DFT results

Within RPBE//rev-vdW-DF2, HCOOH(a) → COOH(a) + H(a) on Ru(10$\bar{1}$5) precovered with 1.2 2,4-dimethylpentadienyl/nm² (1.69 nm² cell, dmpd: 2,4-dimethylpentadienyl) (remark: the clean surface was searched harder than the layer; the clean surface's cell may differ in width; the clean surface's value is doubtful) is found to have a transition-state destabilisation relative to the clean surface, both energies referenced to the gas (positive = less stable) of 0.17 eV.